Simulation summary

Formula, Case, Theory, Remark, "Core-level Al 2p3/2 binding energy (from the vacuum level of the adsorbate-free surface, calibrated to one measured line) [eV]"
hydroxylated α-Al2O3(0001) surface with 15.3 bridging OH groups per nm², "surface Al atom (bonded to 5 O; 1.4 Å below the adsorbate-free surface's top heavy atom) beside the adsorbed product of the step O-MoF5* + H2O → O-MoF4(OH)* + HF (earlier: MoF6 binds at O-H and loses F as HF), coverage = 0.73/nm2", HSE06 ΔSCF on r2SCAN+rVV10 geometries, "its lab check passed, but had no case like this; its calibration, in a metal, may not carry over; the product may have lower forms", 77.98